Calculated properties

r2SCAN+rVV10 gives the reaction [C5H4N]* + Ru(dmbd)(CO)3 → [C5H4N]Ru(dmbd)(CO)2* + CO (Ru(dmbd)(CO)3 = tricarbonyl(2,3-dimethylbutadiene)ruthenium) at a full inhibitor layer of pyridine (bound by pyridine → C5H4N* + ½ H2; 4.5 per nm²), less one molecule per cell, on bare TiN(100) slab (1.78 nm² supercell) (remark: not checked against measurements; from a constrained structure, not a true saddle) a transition-state energy (relative to the separated reactants) of 3.57 eV. optB88-vdW//r2SCAN+rVV10 gives the reaction MoF6 → MoF5* + F* at a full inhibitor layer of acetic acid (bound by AcOH + NH2* → C2H3O2* + NH3; 4.3 per nm²), less one molecule per cell, on a-Si3N4 surface bearing 4.3 NH2 groups and 4.3 NH groups per nm² (1.16 nm² supercell) (remark: not checked against measurements; its edge-sharing tetrahedra may be unusually reactive; one patch of a glass that a learned potential made; the slab has a lower form) a transition-state energy (relative to the separated reactants) of -0.26 eV, an activation barrier (from the adsorbed state) of 0.52 eV, a shift of the transition-state energy by the inhibitor (inhibited less uninhibited surface, each at its best site) of 0.34 eV and a reaction energy (from the separated reactants to the adsorbed products) of -1.24 eV. r2SCAN+rVV10 predicts that the reaction O-[C4H12NSi]* + TiCl4 → O-TiCl3* + [C4H12NSi]Cl at a full inhibitor layer of bis(dimethylamino)dimethylsilane (bound by SiMe2(NMe2)2 + H* → SiC4H12N* + C2H7N; 2.1 per nm²), less one molecule per cell, on amorphous SiO2 surface bearing 4.1 OH groups per nm² (1.45 nm² supercell) (remark: not checked against measurements; one patch of a glass that a learned potential made; the reference layer relaxed to a lower form; the slab has a lower form) has a transition-state energy (relative to the separated reactants) of 1.27 eV, an activation barrier (from the adsorbed state) of 1.82 eV, a reaction energy (from the separated reactants to the adsorbed products) of 0.09 eV and a reaction energy (from the separated reactants to the separated products) of 0.44 eV. optB88-vdW//r2SCAN+rVV10 gives the reaction HfCl4 → HfCl3* + Cl* at a full inhibitor layer of ethanol (bound by EtOH → C2H5O* + ½ H2; 5.7 per nm²), less one molecule per cell, on clean (0001) surface of ruthenium (1.57 nm² supercell) (remark: not checked against measurements; a higher saddle may lie on the way; an unconfirmed saddle; the inhibitors move aside, over an unknown barrier) a transition-state energy (relative to the separated reactants) of -2.43 eV and a shift of the transition-state energy by the inhibitor (inhibited less uninhibited surface, each at its best site) of -0.18 eV. rev-vdW-DF2 on r2SCAN+rVV10 geometries gives the reaction Si-C + NH3 → Si-NH2 + H-C of one molecule with one Si-C bond in H-free amorphous silicon oxycarbide with 9 at.% C (Si42C10O64 model) (single site chosen for low TS energy, bond length: 1.94 Å, attacked Si coordination: 3 O + 1 C, leaving C coordination: 4 Si, angles to the bond at that C: 106°, 110°, 114°) (remark: barely checked against measurements; the glass is a bond-switching model; probably about 0.2 eV too low, to judge by coupled cluster on molecules) a transition-state energy (relative to the free gas and the empty glass) of 0.44 eV and an activation barrier (from the molecule's lowest state beside the bond) of 1.11 eV. r2SCAN+rVV10 gives the reaction Ru(EtCp)2 → Ru(EtCp)* + EtCp* (Ru(EtCp)2 = bis(ethylcyclopentadienyl)ruthenium) at a full inhibitor layer of aniline (bound by aniline → C6H6N* + ½ H2; 5.4 per nm²) on clean (111) surface of copper (1.48 nm² supercell) (remark: not checked against measurements; a surface atom is drawn up, over an unknown barrier; from a constrained structure, not a true saddle) a transition-state energy (relative to the separated reactants) of 3.39 eV, an activation barrier (from the adsorbed state) of 3.87 eV and a shift of the transition-state energy by the inhibitor (inhibited less uninhibited surface, each at its best site) of 3.53 eV. r2SCAN+rVV10 predicts that the reaction Mo(C6H6)2 → C12H11Mo* + H* (by C-H scission) at a full inhibitor layer of acetylacetone (enol) (bound by Hacac → C5H7O2* + ½ H2; 3.3 per nm²), less one molecule per cell, on clean (110) surface of molybdenum (1.54 nm² supercell) (remark: not checked against measurements; a spectator ligand has slipped on or left its metal; a structure isn't fully relaxed; from a constrained structure, not a true saddle) has a transition-state energy (relative to the separated reactants) of 1.59 eV, an activation barrier (from the adsorbed state) of 2.40 eV and a shift of the transition-state energy by the inhibitor (inhibited less uninhibited surface, each at its best site) of 4.94 eV. r2SCAN+rVV10 gives the reaction Si-CH3 + H2O → Si-OH + CH4 of one molecule with one Si-CH3 bond in a-SiC:H with 42 at.% H (modeled as Si40C44H60) (one scissile bond of 1.85 Å picked for a low-energy TS, attacked Si centre bearing 4 C, departing C bearing 3 H and 1 Si at 105°, 111° and 116° to the scissile bond) (remark: barely checked against measurements; the glass is a bond-switching model; probably about 0.2 eV too low, to judge by coupled cluster on molecules) a transition-state energy (relative to the free gas and the empty glass) of 1.63 eV and an activation barrier (from the molecule's lowest state beside the bond) of 2.15 eV. optB88-vdW//r2SCAN+rVV10 gives the reaction O-H* + HfCp(NMe2)3 → O-Hf(C5H5)(NMe2)2* + HNMe2 (HfCp(NMe2)3 = (cyclopentadienyl)tris(dimethylamido)hafnium) at a full inhibitor layer of isopropanol (bound by iPrOH + OH* → C3H7O* + H2O; 5.0 per nm²), less one molecule per cell, on amorphous HfO2 surface bearing 6.7 OH groups per nm² (1.19 nm² supercell) (remark: not checked against measurements; from a constrained structure, not a true saddle; one patch of a glass that a learned potential made) a transition-state energy (relative to the separated reactants) of 3.37 eV, an activation barrier (from the adsorbed state) of 4.32 eV and a shift of the transition-state energy by the inhibitor (inhibited less uninhibited surface, each at its best site) of 5.11 eV. r2SCAN on r2SCAN+rVV10 geometries predicts that the reaction Si-O + HCl → Si-Cl + H-O of one molecule with one Si-O bond in organosilicate glass (SiCOH) with CH2 as a quarter of its bridges (modelled as Si32C16O48H32) (mean over 3 typical bonds) (remark: barely checked against measurements; the glass is a bond-switching model; probably about 0.2 eV too low, to judge by coupled cluster on molecules; at some sites the attacked bond doesn't fully break; a higher saddle may lie on the way; at some sites a higher saddle may lie on the way) has a transition-state energy (relative to the free gas and the empty glass) of 1.86 eV and an activation barrier (from the molecule's lowest state beside the bond) of 1.93 eV. rev-vdW-DF2//r2SCAN+rVV10 predicts that the reaction O-H* + MoOCl4 → O-MoOCl3* + HCl at a full inhibitor layer of acetylacetone (enol) (bound by Hacac + OH* → C5H7O2* + H2O; 3.6 per nm²), less one molecule per cell, on amorphous Al2O3 surface bearing 7.2 OH groups per nm² (1.11 nm² supercell) (remark: not checked against measurements; from a constrained structure, not a true saddle; one patch of a glass that a learned potential made; the slab has a lower form) has a transition-state energy (relative to the separated reactants) of -0.33 eV, an activation barrier (from the adsorbed state) of 0.33 eV and a shift of the transition-state energy by the inhibitor (inhibited less uninhibited surface, each at its best site) of 0.66 eV. r2SCAN+rVV10 predicts that the reaction Ru(tmm)(CO)3 → Ru(tmm)(CO)2* + CO (Ru(tmm)(CO)3 = tricarbonyl(trimethylenemethane)ruthenium) at a full inhibitor layer of (dimethylamino)trimethylsilane (bound by SiMe3(NMe2) + H* → SiC3H9* + C2H7N; 2.7 per nm²) on amorphous MoO3 with 4.1 × 10¹⁴ OH/cm² (model of Mo native oxide) (1.46 nm² supercell) (remark: not checked against measurements; one patch of a glass that a learned potential made) has a transition-state energy (relative to the separated reactants) of 1.53 eV, an activation barrier (from the adsorbed state) of 2.04 eV, a shift of the transition-state energy by the inhibitor (inhibited less uninhibited surface, each at its best site) of 0.38 eV, a reaction energy (from the separated reactants to the adsorbed products) of 1.29 eV and a reaction energy (from the separated reactants to the separated products) of 1.47 eV.